Calculated properties

According to r2SCAN+D3(BJ), a (110)-oriented tetragonal ScAg2Zn surface (space group P4mm) (4.7 Å film) has a workfunction of 3.92 eV.
According to DFT (PBEsol), a substitutional As impurity at the O site (As_O) (next to 1 Cu) in a sheet of Sn3CuO4 (6.25% As) (remark: doubtful) has a workfunction of 4.77 eV.
According to r2SCAN+D3(BJ)-ATM, a (001)-oriented tetragonal HfGaAl surface (space group P4/nmm) (7.0 Å film) has a workfunction of 4.06 eV.
At the MS-B86bl level, a (100)-oriented triclinic Ag4Al5 surface (space group P-1) (8.1 Å film) shows a workfunction of 4.00 eV.
At the DFT (PBEsol) level, a (010)-oriented monoclinic La2PdIn2 surface (space group C2/m) (8.0 Å film) shows a workfunction of 3.07 eV.
At the DFT (PBEsol) level, a (10-10)-oriented hexagonal Sr2Ag3In6 surface (space group P-62m) (14.6 Å film) shows a workfunction of 3.43 eV.
According to DFT (PBEsol), a (101)-oriented tetragonal Ta5RhPt4 surface (space group P4/mmm) (8.3 Å film) has a workfunction of 4.61 eV.
At the hybrid DFT (HSE06) level, a (100)-oriented tetragonal LaPtInGa2 surface (space group P4/nmm) (8.8 Å film) shows a workfunction of 3.99 eV.
At the hybrid DFT (HSE06) level, a (10-10)-oriented rhombohedral Ti2Pt3Cu3 surface (space group R32) (6.1 Å film) shows a workfunction of 4.47 eV.
According to DFT (r2SCAN), a (110)-oriented tetragonal V2Pd3 surface (space group I4/mmm) (5.7 Å film) has a workfunction of 4.58 eV.
According to DFT (PBEsol), the (100) surface of PdAu3In2 (space group C2/m) (12.0 Å film) has a workfunction of 4.48 eV.
According to DFT-LDA, a (110)-oriented tetragonal RuIrCuAl surface (space group P4mm) (6.1 Å film) has a workfunction of 4.96 eV.